First-principles data

We ran PET-OMat-S (machine-learned potential) on GaAlNP (P3m1, trigonal) and found that its volume is 16 Å³ per atom.